Computed values

- 4H-SiC, nearest-neighbor Mg_Si–Mg_Si pair, h and k Si sites, moment 5 μB for q = +1 and 4 μB for q = 0, metastable structure for q = 0: DD-r²SCAN (remark: the spin is unsure) generalised configuration coordinate offset ΔQ between the +1 and 0 charge states 0.72 amu^½ Å, largest single-atom relaxation between charge states +1 and 0 0.06 Å
- anatase TiO2 in No. 141, point defect Al_Ti, total magnetization (μB): 1 for q = 0, 0 for q = -1: HISS (remark: the same atoms are lower as another defect) generalised configuration coordinate offset ΔQ between the 0 and -1 charge states 2.33 amu^½ Å, largest single-atom relaxation between charge states 0 and -1 0.22 Å
- hexagonal La2O3 in No. 164, point defect Ti_La, M_tot = 1 μ_B at q = 0, M_tot = 0 μ_B at q = -1, metastable state at q = 0: HISS (remark: the spin is unsure; a lower electronic state was found) generalised configuration coordinate offset ΔQ between the 0 and -1 charge states 7.05 amu^½ Å, largest single-atom relaxation between charge states 0 and -1 0.68 Å
- low quartz (SiO2), nearest-neighbor S_O–Li_i pair, total magnetization (μB): 0 for q = +1, 1 for q = 0: HSE06 (remark: one charge is never the lowest (negative U); the pair isn't bound at some charges) generalised configuration coordinate offset ΔQ between the +1 and 0 charge states 7.56 amu^½ Å, largest single-atom relaxation between charge states +1 and 0 1.02 Å
- monoclinic HfO2 in No. 14, nearest-neighbor H_i–O_i pair, M_tot = 1 μ_B at q = +2, M_tot = 0 μ_B at q = +1, metastable state at q = +2: DD-r²SCAN (remark: the pair isn't bound at some charges; one charge is only metastable) generalised configuration coordinate offset ΔQ between the +2 and +1 charge states 3.41 amu^½ Å, largest single-atom relaxation between charge states +2 and +1 0.15 Å
- substitutional W on an Ga site near the amorphous Al2O3/amorphous InGaZnO4 interface, within a-InGaZnO4, 0.6 Å beyond interface 2, first shell of 5 O: HSE06 (remark: one site in one model; one charge is only metastable; the glass itself may hold the carrier; not converged with the cell's size; an unsure charge correction; includes rebonding) mass-weighted structural difference between the equilibrium geometries in charge states +2 and 0 17.7 amu^½ Å
- wurtzite ZnO in P63mc, P on O's site, net spin 1 μB at charge +4 and 0 μB at charge +3: HISS (remark: it has rearranged away from the named sites; one charge is never the lowest (negative U); the same atoms are lower as another defect; an unsure charge correction) generalised configuration coordinate offset ΔQ between the +4 and +3 charge states 8.78 amu^½ Å, largest single-atom relaxation between charge states +4 and +3 0.92 Å
- diamond cubic Si in Fd-3m, Sb on Si's site next to interstitial C, net spin 0 μB at charge +1 and 1 μB at charge 0: r2SCAN generalised configuration coordinate offset ΔQ between the +1 and 0 charge states 1.96 amu^½ Å, largest single-atom relaxation between charge states +1 and 0 0.30 Å
- β-Ga2O3 in No. 12, nearest-neighbor S_O–v_Ga pair, 4 O around the Ga site (mean 1.84 Å) and 3 Ga around the O site (mean 1.87 Å), M = 0 μ_B for charge +1, 1 μ_B for charge 0: HSE06 (remark: one charge is never the lowest (negative U); the same atoms are lower as another defect; it has rearranged away from the named sites) generalised configuration coordinate offset ΔQ between the +1 and 0 charge states 3.96 amu^½ Å, largest single-atom relaxation between charge states +1 and 0 0.53 Å
- wurtzite GaN in No. 186, nearest-neighbor F_N–Mn_Ga pair, total magnetization (μB): 4 for q = 0, 5 for q = -1: HSE06 (remark: one charge is never the lowest (negative U); may be a broken-symmetry spin state; it has rearranged away from the named sites) generalised configuration coordinate offset ΔQ between the 0 and -1 charge states 5.25 amu^½ Å, largest single-atom relaxation between charge states 0 and -1 0.59 Å
- H at an interstitial site near the interface between the MoS2 monolayer and its amorphous HfO2 overlayer, ML MoS2, d = 0.4 Å from interface 2, coordinated by 1 O for q = +1 and by 1 Hf for q = -1: HSE06+D3(BJ) (remark: one site in one model; one charge is only metastable; this method missed its lab check; includes rebonding) mass-weighted structural difference between the equilibrium geometries in charge states +1 and -1 10.1 amu^½ Å
- HfSiO4 in No. 141, point defect Bi_Hf, total magnetization (μB): 1 for q = 0, 0 for q = -1: HSE06 generalised configuration coordinate offset ΔQ between the 0 and -1 charge states 1.45 amu^½ Å, largest single-atom relaxation between charge states 0 and -1 0.08 Å